According to DFT-PBE, the Mn-Fe-Ni compound Mn2FeNi in No. 123 (-1.5% biaxial strain in the (100) plane) has a calculated VBM–CBM gap of 0.00 eV.
At the PET-OMat-S (machine-learned potential) level, the Ni-In compound Ni2In3 in No. 164 (-2% biaxial strain in the (0001) plane) (remark: without LO-TO splitting) shows a highest-frequency Γ mode without LO–TO splitting of 205 1/cm.
At the Stillinger-Weber (force field) level, the mercury zinc telluride Hg4ZnTe5 in No. 119 shows an average volume per atom of 32.5 Å3/atom.
At the DFT (r2SCAN) level, rutile SnO2 (-0.75% uniaxial strain along [100]) shows a strain energy per atom of 0.341 meV/atom and a uniaxial stress (tension positive) of -1.004 GPa.
According to DFT (r2SCAN), the Au-In-Sn compound Au2In6Sn in No. 164 (-2.4% biaxial strain in the (0001) plane) has an average volume per atom of 25.1 Å3/atom.
At the DFT (r2SCAN) level, the vanadium rhenium selenide VReSe4 in No. 187 shows a total magnetic moment per atom of 0.26 μB/atom.
According to r2SCAN+rVV10, CdCuH2F2 in No. 65 has an electronic density of states near the Fermi level (within about 0.2 eV) of 0.238 states/eV per atom.
According to DFT-PBE, α-Mg (at 4 GPa) has an electronic density of states near the Fermi level (within about 0.2 eV) of 0.399 states/eV per atom.